Simulation summary

Crystal, Symmetry, System, Theory, Average volume per atom [Å³ per atom]
ordered In0.25Ga0.75Sb0.75As0.25, Pmm2, uniaxial [100] strain of -0.75%, DFT-PBEsol, 28.3